Relaxed structures from a DFT study of the reaction SiH2CH3* → SiH(CH3)* + H* (decomposition of an adsorbed fragment; the group's H moves to a surface Ge atom that is bonded to its site, and its Si atom bonds to a surface Ge atom that is bonded to its site) at neighbouring atoms of two dimers in one row (Ge-SiH2CH3 and Ge-H) on otherwise clean Ge(001)-2×1

They can include metastable forms and reference structures, such as a clean host or a free molecule. Learned potentials proposed many of the starting structures, and made any amorphous part.

A slab (CGe112H38Si), relaxed in r2SCAN+rVV10 with the first 64 atoms held:
152
Lattice="16.001 0 0 0 16.001 0 0 0 27.5" pbc="T T F"
H 2 0.829 6
H 6 0.829 6
H 10.001 0.829 6
H 14.001 0.829 6
H 2 3.171 6
H 6 3.171 6
H 10.001 3.171 6
H 14.001 3.171 6
H 2 4.829 6
H 6 4.829 6
H 10.001 4.829 6
H 14.001 4.829 6
H 2 7.171 6
H 6 7.171 6
H 10.001 7.171 6
H 14.001 7.171 6
H 2 8.83 6
H 6 8.83 6
H 10.001 8.83 6
H 14.001 8.83 6
H 2 11.172 6
H 6 11.172 6
H 10.001 11.172 6
H 14.001 11.172 6
H 2 12.83 6
H 6 12.83 6
H 10.001 12.83 6
H 14.001 12.83 6
H 2 15.172 6
H 6 15.172 6
H 10.001 15.172 6
H 14.001 15.172 6
Ge 2 2 7
Ge 6 2 7
Ge 10.001 2 7
Ge 14.001 2 7
Ge 2 6 7
Ge 6 6 7
Ge 10.001 6 7
Ge 14.001 6 7
Ge 2 10.001 7
Ge 6 10.001 7
Ge 10.001 10.001 7
Ge 14.001 10.001 7
Ge 2 14.001 7
Ge 6 14.001 7
Ge 10.001 14.001 7
Ge 14.001 14.001 7
Ge 0 2 8.414
Ge 4 2 8.414
Ge 8.001 2 8.414
Ge 12.001 2 8.414
Ge 0 6 8.414
Ge 4 6 8.414
Ge 8.001 6 8.414
Ge 12.001 6 8.414
Ge 0 10.001 8.414
Ge 4 10.001 8.414
Ge 8.001 10.001 8.414
Ge 12.001 10.001 8.414
Ge 0 14.001 8.414
Ge 4 14.001 8.414
Ge 8.001 14.001 8.414
Ge 12.001 14.001 8.414
Ge 4.054 0.003 9.816
Ge 7.982 -0.001 9.82
Ge 12.063 -0.001 9.821
Ge 15.986 0.001 9.822
Ge 4.016 4.002 9.829
Ge 7.941 4 9.829
Ge 12.009 3.995 9.826
Ge 15.935 4.001 9.825
Ge 4.064 7.998 9.822
Ge 7.992 8.004 9.833
Ge 12.06 8.002 9.826
Ge 15.99 8 9.826
Ge 4.013 11.999 9.824
Ge 7.943 12 9.82
Ge 12.024 12.002 9.818
Ge 15.94 12 9.823
Ge 2.027 0.003 11.143
Ge 10.029 0.009 11.138
Ge 1.965 4.003 11.144
Ge 2.035 7.998 11.145
Ge 1.969 11.997 11.147
Ge 9.982 11.983 11.131
Ge 9.971 4.009 11.156
Ge 10.041 7.989 11.164
Ge 6.018 0.017 11.314
Ge 14.03 0.007 11.325
Ge 5.974 4.017 11.338
Ge 13.965 4.004 11.329
Ge 6.025 7.987 11.328
Ge 14.031 7.991 11.324
Ge 5.976 11.989 11.324
Ge 13.973 11.995 11.329
Ge 1.996 2.002 12.533
Ge 10.003 1.993 12.542
Ge 1.996 6 12.541
Ge 1.998 9.998 12.538
Ge 9.975 10.013 12.537
Ge 1.995 14.002 12.528
Ge 9.998 13.99 12.494
Ge 9.969 5.992 12.552
Ge 5.989 2.008 12.786
Ge 13.995 2.004 12.791
Ge 6.024 6.005 12.82
Ge 13.973 5.998 12.797
Ge 5.986 9.988 12.783
Ge 13.996 9.989 12.785
Ge 5.957 14.011 12.75
Ge 14.012 14.005 12.778
Ge 8.055 14.012 14.044
Ge 3.906 1.879 14.128
Ge 11.911 1.889 14.137
Ge 0.081 2.132 14.128
Ge 8.069 2.179 14.132
Ge 0.069 5.866 14.123
Ge 8.122 5.959 14.144
Ge 3.917 6.136 14.132
Ge 11.886 6.146 14.138
Ge 11.91 9.795 14.121
Ge 3.912 9.859 14.136
Ge 8.086 9.92 14.082
Ge 0.08 10.122 14.125
Ge 0.088 13.871 14.127
Ge 3.901 14.135 14.127
Ge 11.912 14.153 14.089
Ge 0.983 0.004 14.913
Ge 9.007 0.079 14.929
Ge 3.009 4.011 14.916
Ge 10.986 4.018 14.906
Ge 0.974 7.99 14.912
Ge 3.019 11.994 14.905
Ge 11.187 11.975 14.884
Ge 8.714 11.986 15.248
Ge 8.78 7.971 15.405
Ge 3.374 0.007 15.742
Ge 11.399 -0.001 15.738
Ge 0.616 4.002 15.74
Ge 8.608 4.048 15.722
Ge 0.631 11.995 15.734
Ge 3.361 7.995 15.752
Ge 11.343 7.983 15.784
H 8.38 12.054 16.749
H 6.299 8.721 17.256
Si 7.635 8.104 17.495
H 7.409 6.728 18.016
H 8.777 10.13 18.362
C 8.609 9.118 18.733
H 9.583 8.663 18.921
H 8.074 9.187 19.683

A slab (CGe112H38Si), relaxed in r2SCAN+rVV10 with the first 64 atoms held:
152
Lattice="16.001 0 0 0 16.001 0 0 0 27.5" pbc="T T F"
H 2 0.829 6
H 6 0.829 6
H 10.001 0.829 6
H 14.001 0.829 6
H 2 3.171 6
H 6 3.171 6
H 10.001 3.171 6
H 14.001 3.171 6
H 2 4.829 6
H 6 4.829 6
H 10.001 4.829 6
H 14.001 4.829 6
H 2 7.171 6
H 6 7.171 6
H 10.001 7.171 6
H 14.001 7.171 6
H 2 8.83 6
H 6 8.83 6
H 10.001 8.83 6
H 14.001 8.83 6
H 2 11.172 6
H 6 11.172 6
H 10.001 11.172 6
H 14.001 11.172 6
H 2 12.83 6
H 6 12.83 6
H 10.001 12.83 6
H 14.001 12.83 6
H 2 15.172 6
H 6 15.172 6
H 10.001 15.172 6
H 14.001 15.172 6
Ge 2 2 7
Ge 6 2 7
Ge 10.001 2 7
Ge 14.001 2 7
Ge 2 6 7
Ge 6 6 7
Ge 10.001 6 7
Ge 14.001 6 7
Ge 2 10.001 7
Ge 6 10.001 7
Ge 10.001 10.001 7
Ge 14.001 10.001 7
Ge 2 14.001 7
Ge 6 14.001 7
Ge 10.001 14.001 7
Ge 14.001 14.001 7
Ge 0 2 8.414
Ge 4 2 8.414
Ge 8.001 2 8.414
Ge 12.001 2 8.414
Ge 0 6 8.414
Ge 4 6 8.414
Ge 8.001 6 8.414
Ge 12.001 6 8.414
Ge 0 10.001 8.414
Ge 4 10.001 8.414
Ge 8.001 10.001 8.414
Ge 12.001 10.001 8.414
Ge 0 14.001 8.414
Ge 4 14.001 8.414
Ge 8.001 14.001 8.414
Ge 12.001 14.001 8.414
Ge 7.942 0.001 9.829
Ge 12.01 0.004 9.826
Ge 15.934 -0.001 9.825
Ge 4.056 3.998 9.818
Ge 7.982 4.002 9.821
Ge 12.064 4 9.821
Ge 15.987 3.999 9.821
Ge 4.013 8.001 9.824
Ge 7.942 8.002 9.821
Ge 12.02 7.999 9.819
Ge 15.939 8.001 9.823
Ge 4.066 12.002 9.822
Ge 7.992 11.998 9.832
Ge 12.061 12 9.824
Ge 15.99 12.002 9.825
Ge 4.016 15.999 9.829
Ge 2.029 3.998 11.143
Ge 10.029 3.995 11.136
Ge 1.968 8.002 11.145
Ge 9.979 8.021 11.136
Ge 2.036 12.004 11.144
Ge 1.966 15.997 11.144
Ge 10.041 12.016 11.159
Ge 9.972 15.994 11.157
Ge 6.02 3.986 11.318
Ge 14.031 3.991 11.324
Ge 5.975 8.011 11.324
Ge 13.971 8.007 11.328
Ge 6.027 12.011 11.33
Ge 14.031 12.011 11.323
Ge 5.974 15.986 11.337
Ge 13.965 15.996 11.331
Ge 1.996 1.998 12.531
Ge 10.002 2.01 12.538
Ge 1.995 5.999 12.531
Ge 9.998 6.01 12.499
Ge 1.997 10.002 12.534
Ge 9.977 9.998 12.532
Ge 1.996 14.001 12.54
Ge 9.97 14.011 12.554
Ge 5.99 1.993 12.789
Ge 13.995 1.996 12.792
Ge 5.96 5.993 12.756
Ge 14.011 5.994 12.772
Ge 5.99 10.009 12.787
Ge 13.997 10.013 12.784
Ge 6.024 13.996 12.817
Ge 13.974 14 12.799
Ge 8.072 1.826 14.13
Ge 0.082 1.865 14.127
Ge 3.905 2.122 14.126
Ge 11.908 2.11 14.133
Ge 11.916 5.844 14.089
Ge 3.9 5.869 14.131
Ge 8.058 6.002 14.055
Ge 0.084 6.125 14.126
Ge 0.081 9.877 14.123
Ge 3.909 10.136 14.132
Ge 8.092 10.055 14.083
Ge 11.91 10.205 14.117
Ge 11.887 13.849 14.142
Ge 3.919 13.866 14.129
Ge 8.12 14.049 14.144
Ge 0.071 14.13 14.125
Ge 9.001 3.927 14.935
Ge 0.981 3.994 14.913
Ge 3.01 8.006 14.911
Ge 11.184 8.022 14.871
Ge 0.978 12.006 14.916
Ge 3.01 15.99 14.914
Ge 10.986 15.98 14.904
Ge 8.717 8.01 15.297
Ge 8.805 12.024 15.364
Ge 3.373 3.993 15.742
Ge 11.398 3.996 15.738
Ge 0.617 8.003 15.734
Ge 3.369 12.004 15.746
Ge 0.618 15.996 15.74
Ge 8.608 15.956 15.72
Ge 11.351 12.01 15.791
H 8.088 11.982 16.734
Si 8.263 8.037 17.631
H 6.866 8.513 17.816
H 8.353 6.643 18.142
H 9.46 10.161 18.062
H 10.502 8.774 18.392
C 9.485 9.158 18.492
H 9.256 9.239 19.556

A slab (CGe112H38Si), relaxed in r2SCAN+rVV10 with the first 64 atoms held:
152
Lattice="16.001 0 0 0 16.001 0 0 0 27.5" pbc="T T F"
H 2 0.829 6
H 6 0.829 6
H 10.001 0.829 6
H 14.001 0.829 6
H 2 3.171 6
H 6 3.171 6
H 10.001 3.171 6
H 14.001 3.171 6
H 2 4.829 6
H 6 4.829 6
H 10.001 4.829 6
H 14.001 4.829 6
H 2 7.171 6
H 6 7.171 6
H 10.001 7.171 6
H 14.001 7.171 6
H 2 8.83 6
H 6 8.83 6
H 10.001 8.83 6
H 14.001 8.83 6
H 2 11.172 6
H 6 11.172 6
H 10.001 11.172 6
H 14.001 11.172 6
H 2 12.83 6
H 6 12.83 6
H 10.001 12.83 6
H 14.001 12.83 6
H 2 15.172 6
H 6 15.172 6
H 10.001 15.172 6
H 14.001 15.172 6
Ge 2 2 7
Ge 6 2 7
Ge 10.001 2 7
Ge 14.001 2 7
Ge 2 6 7
Ge 6 6 7
Ge 10.001 6 7
Ge 14.001 6 7
Ge 2 10.001 7
Ge 6 10.001 7
Ge 10.001 10.001 7
Ge 14.001 10.001 7
Ge 2 14.001 7
Ge 6 14.001 7
Ge 10.001 14.001 7
Ge 14.001 14.001 7
Ge 0 2 8.414
Ge 4 2 8.414
Ge 8.001 2 8.414
Ge 12.001 2 8.414
Ge 0 6 8.414
Ge 4 6 8.414
Ge 8.001 6 8.414
Ge 12.001 6 8.414
Ge 0 10.001 8.414
Ge 4 10.001 8.414
Ge 8.001 10.001 8.414
Ge 12.001 10.001 8.414
Ge 0 14.001 8.414
Ge 4 14.001 8.414
Ge 8.001 14.001 8.414
Ge 12.001 14.001 8.414
Ge 7.942 0.001 9.829
Ge 12.009 0.004 9.827
Ge 15.934 -0.001 9.825
Ge 4.056 3.997 9.818
Ge 7.982 4.002 9.821
Ge 12.064 4 9.82
Ge 15.988 3.999 9.821
Ge 4.014 8.001 9.824
Ge 7.943 8.001 9.821
Ge 12.021 7.999 9.819
Ge 15.94 8.001 9.823
Ge 4.065 12.002 9.822
Ge 7.992 11.999 9.831
Ge 12.061 12 9.824
Ge 15.99 12.003 9.825
Ge 4.017 15.999 9.829
Ge 2.029 3.999 11.143
Ge 10.029 3.994 11.137
Ge 1.969 8.003 11.146
Ge 9.98 8.021 11.136
Ge 2.035 12.005 11.144
Ge 1.966 15.999 11.143
Ge 10.041 12.017 11.159
Ge 9.971 15.993 11.157
Ge 6.02 3.985 11.317
Ge 14.032 3.99 11.323
Ge 5.975 8.011 11.324
Ge 13.972 8.006 11.328
Ge 6.027 12.011 11.33
Ge 14.031 12.01 11.323
Ge 5.974 15.986 11.337
Ge 13.965 15.996 11.331
Ge 1.995 1.999 12.531
Ge 10.003 2.009 12.539
Ge 1.995 6 12.531
Ge 10 6.01 12.499
Ge 1.997 10.004 12.533
Ge 9.977 9.999 12.532
Ge 1.997 14.003 12.541
Ge 9.97 14.011 12.554
Ge 5.99 1.992 12.788
Ge 13.995 1.995 12.793
Ge 5.96 5.993 12.756
Ge 14.012 5.993 12.772
Ge 5.99 10.009 12.787
Ge 13.997 10.012 12.784
Ge 6.024 13.996 12.817
Ge 13.974 14 12.799
Ge 8.073 1.826 14.13
Ge 0.083 1.865 14.128
Ge 3.904 2.12 14.126
Ge 11.909 2.11 14.136
Ge 11.918 5.841 14.091
Ge 3.901 5.866 14.132
Ge 8.06 6.003 14.053
Ge 0.086 6.123 14.127
Ge 0.082 9.877 14.123
Ge 3.909 10.135 14.131
Ge 8.092 10.056 14.084
Ge 11.91 10.201 14.118
Ge 11.887 13.848 14.143
Ge 3.92 13.864 14.129
Ge 0.071 14.129 14.124
Ge 8.121 14.051 14.144
Ge 9.002 3.929 14.933
Ge 0.982 3.992 14.916
Ge 3.011 8.003 14.911
Ge 11.182 8.018 14.869
Ge 0.978 12.006 14.915
Ge 3.009 15.988 14.914
Ge 10.987 15.979 14.906
Ge 8.717 8.01 15.299
Ge 8.803 12.024 15.366
Ge 3.374 3.991 15.743
Ge 11.397 3.997 15.742
Ge 0.617 8.002 15.733
Ge 3.368 12.002 15.747
Ge 0.618 15.995 15.74
Ge 8.608 15.957 15.722
Ge 11.35 12.008 15.793
H 8.08 11.986 16.734
Si 8.272 8.005 17.637
H 6.863 8.441 17.831
H 8.4 6.606 18.128
H 9.419 10.154 18.096
H 10.494 8.785 18.397
C 9.469 9.144 18.508
H 9.244 9.201 19.575

A slab (CGe112H38Si), relaxed in r2SCAN+rVV10 with the first 64 atoms held:
152
Lattice="16.001 0 0 0 16.001 0 0 0 27.5" pbc="T T F"
H 2 0.829 6
H 6 0.829 6
H 10.001 0.829 6
H 14.001 0.829 6
H 2 3.171 6
H 6 3.171 6
H 10.001 3.171 6
H 14.001 3.171 6
H 2 4.829 6
H 6 4.829 6
H 10.001 4.829 6
H 14.001 4.829 6
H 2 7.171 6
H 6 7.171 6
H 10.001 7.171 6
H 14.001 7.171 6
H 2 8.83 6
H 6 8.83 6
H 10.001 8.83 6
H 14.001 8.83 6
H 2 11.172 6
H 6 11.172 6
H 10.001 11.172 6
H 14.001 11.172 6
H 2 12.83 6
H 6 12.83 6
H 10.001 12.83 6
H 14.001 12.83 6
H 2 15.172 6
H 6 15.172 6
H 10.001 15.172 6
H 14.001 15.172 6
Ge 2 2 7
Ge 6 2 7
Ge 10.001 2 7
Ge 14.001 2 7
Ge 2 6 7
Ge 6 6 7
Ge 10.001 6 7
Ge 14.001 6 7
Ge 2 10.001 7
Ge 6 10.001 7
Ge 10.001 10.001 7
Ge 14.001 10.001 7
Ge 2 14.001 7
Ge 6 14.001 7
Ge 10.001 14.001 7
Ge 14.001 14.001 7
Ge 0 2 8.414
Ge 4 2 8.414
Ge 8.001 2 8.414
Ge 12.001 2 8.414
Ge 0 6 8.414
Ge 4 6 8.414
Ge 8.001 6 8.414
Ge 12.001 6 8.414
Ge 0 10.001 8.414
Ge 4 10.001 8.414
Ge 8.001 10.001 8.414
Ge 12.001 10.001 8.414
Ge 0 14.001 8.414
Ge 4 14.001 8.414
Ge 8.001 14.001 8.414
Ge 12.001 14.001 8.414
Ge 7.943 0.001 9.829
Ge 12.009 0.004 9.827
Ge 15.934 0 9.825
Ge 4.056 3.997 9.817
Ge 7.983 4.002 9.82
Ge 12.066 3.999 9.82
Ge 15.986 3.999 9.821
Ge 4.013 8.001 9.822
Ge 7.944 8.002 9.82
Ge 12.022 8 9.818
Ge 15.938 8.001 9.822
Ge 4.066 12.002 9.822
Ge 7.993 11.998 9.832
Ge 12.061 12 9.825
Ge 15.989 12.003 9.825
Ge 4.017 15.999 9.829
Ge 2.028 3.997 11.142
Ge 10.031 3.99 11.134
Ge 1.968 8.002 11.143
Ge 9.982 8.02 11.134
Ge 2.035 12.004 11.143
Ge 1.966 15.997 11.144
Ge 10.041 12.014 11.162
Ge 9.972 15.992 11.158
Ge 6.02 3.985 11.316
Ge 14.031 3.992 11.326
Ge 5.975 8.011 11.32
Ge 13.972 8.006 11.329
Ge 6.027 12.013 11.329
Ge 14.03 12.011 11.325
Ge 5.975 15.987 11.336
Ge 13.965 15.997 11.331
Ge 1.997 1.998 12.531
Ge 10.003 2.008 12.54
Ge 1.994 5.998 12.527
Ge 10.006 6.007 12.492
Ge 1.995 10.002 12.53
Ge 9.976 9.994 12.535
Ge 1.997 14 12.541
Ge 9.969 14.009 12.555
Ge 5.992 1.993 12.788
Ge 13.995 1.996 12.794
Ge 5.962 5.995 12.751
Ge 14.011 5.995 12.776
Ge 5.99 10.009 12.783
Ge 13.996 10.012 12.785
Ge 6.027 13.997 12.817
Ge 13.973 14.002 12.799
Ge 8.065 6.01 14.04
Ge 8.073 1.83 14.132
Ge 0.084 1.867 14.128
Ge 3.907 2.126 14.127
Ge 11.908 2.112 14.137
Ge 11.914 5.841 14.094
Ge 3.9 5.872 14.123
Ge 0.087 6.126 14.127
Ge 0.082 9.877 14.122
Ge 3.907 10.139 14.124
Ge 8.089 10.056 14.084
Ge 11.908 10.205 14.121
Ge 11.887 13.85 14.143
Ge 3.921 13.869 14.128
Ge 8.121 14.048 14.146
Ge 0.071 14.131 14.125
Ge 8.997 3.935 14.931
Ge 0.986 3.995 14.914
Ge 3.011 8.009 14.909
Ge 11.189 8.021 14.887
Ge 0.977 12.006 14.915
Ge 3.011 15.993 14.915
Ge 10.987 15.981 14.906
Ge 8.727 8.014 15.299
Ge 8.8 12.021 15.371
Ge 3.379 4 15.741
Ge 11.392 3.998 15.744
Ge 0.618 8.004 15.737
Ge 3.369 12.005 15.742
Ge 0.62 15.996 15.74
Ge 8.609 15.958 15.721
Ge 11.347 12.011 15.796
H 5.652 7.123 16.745
H 8.077 11.981 16.737
H 5.708 8.881 16.962
C 6.02 7.925 17.391
Si 7.888 7.848 17.515
H 8.333 6.55 18.089
H 5.549 7.815 18.37
H 8.423 8.952 18.353

A slab (CGe112H38Si), relaxed in r2SCAN+rVV10 with the first 64 atoms held:
152
Lattice="16.001 0 0 0 16.001 0 0 0 27.5" pbc="T T F"
H 2 0.829 6
H 6 0.829 6
H 10.001 0.829 6
H 14.001 0.829 6
H 2 3.171 6
H 6 3.171 6
H 10.001 3.171 6
H 14.001 3.171 6
H 2 4.829 6
H 6 4.829 6
H 10.001 4.829 6
H 14.001 4.829 6
H 2 7.171 6
H 6 7.171 6
H 10.001 7.171 6
H 14.001 7.171 6
H 2 8.83 6
H 6 8.83 6
H 10.001 8.83 6
H 14.001 8.83 6
H 2 11.172 6
H 6 11.172 6
H 10.001 11.172 6
H 14.001 11.172 6
H 2 12.83 6
H 6 12.83 6
H 10.001 12.83 6
H 14.001 12.83 6
H 2 15.172 6
H 6 15.172 6
H 10.001 15.172 6
H 14.001 15.172 6
Ge 2 2 7
Ge 6 2 7
Ge 10.001 2 7
Ge 14.001 2 7
Ge 2 6 7
Ge 6 6 7
Ge 10.001 6 7
Ge 14.001 6 7
Ge 2 10.001 7
Ge 6 10.001 7
Ge 10.001 10.001 7
Ge 14.001 10.001 7
Ge 2 14.001 7
Ge 6 14.001 7
Ge 10.001 14.001 7
Ge 14.001 14.001 7
Ge 0 2 8.414
Ge 4 2 8.414
Ge 8.001 2 8.414
Ge 12.001 2 8.414
Ge 0 6 8.414
Ge 4 6 8.414
Ge 8.001 6 8.414
Ge 12.001 6 8.414
Ge 0 10.001 8.414
Ge 4 10.001 8.414
Ge 8.001 10.001 8.414
Ge 12.001 10.001 8.414
Ge 0 14.001 8.414
Ge 4 14.001 8.414
Ge 8.001 14.001 8.414
Ge 12.001 14.001 8.414
Ge 7.942 0.001 9.829
Ge 12.009 0.004 9.827
Ge 15.934 0 9.825
Ge 4.056 3.997 9.816
Ge 7.982 4.001 9.82
Ge 12.066 3.999 9.819
Ge 15.988 3.999 9.821
Ge 4.013 8.001 9.823
Ge 7.943 8.001 9.82
Ge 12.023 8 9.818
Ge 15.94 8.001 9.822
Ge 4.066 12.002 9.822
Ge 7.993 11.999 9.832
Ge 12.06 12 9.825
Ge 15.989 12.003 9.825
Ge 4.016 15.999 9.829
Ge 2.029 4 11.143
Ge 10.031 3.993 11.133
Ge 1.968 8.003 11.145
Ge 9.982 8.024 11.133
Ge 2.035 12.005 11.143
Ge 1.965 15.998 11.144
Ge 10.04 12.015 11.162
Ge 9.97 15.994 11.159
Ge 6.02 3.984 11.315
Ge 14.032 3.991 11.324
Ge 5.975 8.011 11.323
Ge 13.973 8.006 11.328
Ge 6.027 12.011 11.33
Ge 14.03 12.01 11.324
Ge 5.974 15.984 11.336
Ge 13.965 15.996 11.33
Ge 1.996 2 12.53
Ge 10.003 2.012 12.54
Ge 1.998 6 12.532
Ge 10.009 6.012 12.49
Ge 1.997 10.004 12.532
Ge 9.976 9.996 12.536
Ge 1.996 14.001 12.541
Ge 9.969 14.011 12.556
Ge 5.99 1.991 12.786
Ge 13.996 1.996 12.792
Ge 5.961 5.992 12.751
Ge 14.013 5.994 12.773
Ge 5.989 10.008 12.787
Ge 13.995 10.011 12.784
Ge 6.026 13.995 12.819
Ge 13.974 14.001 12.798
Ge 8.066 6.006 14.034
Ge 8.07 1.824 14.13
Ge 0.083 1.865 14.126
Ge 3.905 2.119 14.124
Ge 11.909 2.108 14.135
Ge 11.917 5.841 14.089
Ge 3.905 5.868 14.133
Ge 0.086 6.124 14.126
Ge 0.08 9.876 14.121
Ge 3.908 10.135 14.13
Ge 8.089 10.06 14.088
Ge 11.908 10.199 14.12
Ge 11.889 13.847 14.141
Ge 3.919 13.864 14.129
Ge 8.121 14.046 14.148
Ge 0.071 14.129 14.125
Ge 8.998 3.929 14.922
Ge 0.982 3.993 14.915
Ge 3.01 8.004 14.91
Ge 11.179 8.017 14.878
Ge 0.976 12.005 14.916
Ge 3.01 15.987 14.913
Ge 10.989 15.977 14.904
Ge 8.713 8.012 15.296
Ge 8.806 12.023 15.376
Ge 3.376 3.99 15.741
Ge 11.393 3.996 15.736
Ge 0.618 8.002 15.733
Ge 3.368 12.002 15.747
Ge 0.618 15.996 15.739
Ge 8.611 15.956 15.72
Ge 11.353 12.009 15.794
H 8.087 11.981 16.743
Si 8.152 7.831 17.603
H 7.695 5.399 17.661
H 6.735 8.259 17.752
H 9.4 5.722 18.007
C 8.38 6.069 18.186
H 9.012 8.77 18.37
H 8.176 5.987 19.255

A slab (CGe112H38Si), relaxed in r2SCAN+rVV10 with the first 64 atoms held:
152
Lattice="16.001 0 0 0 16.001 0 0 0 27.5" pbc="T T F"
H 2 0.829 6
H 6 0.829 6
H 10.001 0.829 6
H 14.001 0.829 6
H 2 3.171 6
H 6 3.171 6
H 10.001 3.171 6
H 14.001 3.171 6
H 2 4.829 6
H 6 4.829 6
H 10.001 4.829 6
H 14.001 4.829 6
H 2 7.171 6
H 6 7.171 6
H 10.001 7.171 6
H 14.001 7.171 6
H 2 8.83 6
H 6 8.83 6
H 10.001 8.83 6
H 14.001 8.83 6
H 2 11.172 6
H 6 11.172 6
H 10.001 11.172 6
H 14.001 11.172 6
H 2 12.83 6
H 6 12.83 6
H 10.001 12.83 6
H 14.001 12.83 6
H 2 15.172 6
H 6 15.172 6
H 10.001 15.172 6
H 14.001 15.172 6
Ge 2 2 7
Ge 6 2 7
Ge 10.001 2 7
Ge 14.001 2 7
Ge 2 6 7
Ge 6 6 7
Ge 10.001 6 7
Ge 14.001 6 7
Ge 2 10.001 7
Ge 6 10.001 7
Ge 10.001 10.001 7
Ge 14.001 10.001 7
Ge 2 14.001 7
Ge 6 14.001 7
Ge 10.001 14.001 7
Ge 14.001 14.001 7
Ge 0 2 8.414
Ge 4 2 8.414
Ge 8.001 2 8.414
Ge 12.001 2 8.414
Ge 0 6 8.414
Ge 4 6 8.414
Ge 8.001 6 8.414
Ge 12.001 6 8.414
Ge 0 10.001 8.414
Ge 4 10.001 8.414
Ge 8.001 10.001 8.414
Ge 12.001 10.001 8.414
Ge 0 14.001 8.414
Ge 4 14.001 8.414
Ge 8.001 14.001 8.414
Ge 12.001 14.001 8.414
Ge 4.025 0 9.831
Ge 7.97 0.004 9.834
Ge 12.034 0.001 9.822
Ge 4.049 3.999 9.815
Ge 7.963 4.001 9.815
Ge 12.042 3.997 9.823
Ge 15.98 3.999 9.825
Ge 4.027 8 9.828
Ge 7.95 8.001 9.823
Ge 12.026 8.002 9.815
Ge 15.95 8.003 9.817
Ge 4.051 12.002 9.816
Ge 7.985 11.992 9.826
Ge 12.052 12 9.831
Ge 15.976 12.004 9.83
Ge 15.944 15.999 9.823
Ge 2.024 4 11.144
Ge 9.998 3.985 11.135
Ge 1.977 8.004 11.142
Ge 9.992 8.006 11.137
Ge 2.026 12.005 11.143
Ge 1.974 15.997 11.146
Ge 10.022 11.998 11.164
Ge 10.012 15.985 11.161
Ge 5.995 0.004 11.331
Ge 6.005 4 11.32
Ge 14.013 3.986 11.321
Ge 5.989 8.001 11.338
Ge 13.982 8.021 11.314
Ge 6.013 12.004 11.311
Ge 14.018 12.027 11.34
Ge 13.985 15.986 11.336
Ge 2 1.999 12.531
Ge 9.994 1.999 12.545
Ge 1.998 6.003 12.529
Ge 9.935 5.995 12.49
Ge 1.995 10.003 12.529
Ge 1.996 13.999 12.544
Ge 10.047 13.996 12.544
Ge 9.97 9.976 12.55
Ge 14.039 6.004 12.743
Ge 5.998 2.003 12.791
Ge 14.002 1.995 12.79
Ge 5.998 5.992 12.788
Ge 5.986 10.016 12.781
Ge 14.003 10.015 12.785
Ge 5.998 13.999 12.777
Ge 13.946 14.008 12.837
Ge 11.932 5.998 14.039
Ge 0.087 1.865 14.128
Ge 11.92 1.852 14.139
Ge 3.91 2.13 14.126
Ge 8.079 2.133 14.141
Ge 3.91 5.871 14.12
Ge 8.096 5.897 14.102
Ge 0.092 6.132 14.129
Ge 0.088 9.883 14.125
Ge 3.906 10.138 14.125
Ge 8.078 10.055 14.095
Ge 11.927 10.259 14.128
Ge 3.919 13.868 14.132
Ge 8.098 13.938 14.087
Ge 0.068 14.136 14.125
Ge 11.852 13.981 14.184
Ge 9.038 0.024 14.926
Ge 10.928 3.946 14.925
Ge 0.982 3.996 14.912
Ge 3.017 8.003 14.912
Ge 11.099 8.111 14.901
Ge 0.981 12.015 14.92
Ge 3.018 15.998 14.916
Ge 8.635 7.986 15.29
Ge 8.865 12 15.393
Ge 3.373 4.004 15.737
Ge 8.551 4.031 15.736
Ge 0.62 8.009 15.74
Ge 3.376 12.001 15.748
Ge 0.627 15.997 15.741
Ge 11.409 15.958 15.706
Ge 11.405 12.072 15.779
H 8.097 12.022 16.733
H 5.719 7.001 17.037
H 5.631 8.771 16.974
C 6.046 7.923 17.525
Si 7.917 8.022 17.557
H 8.378 9.287 18.186
H 8.505 6.877 18.301
H 5.636 7.939 18.537
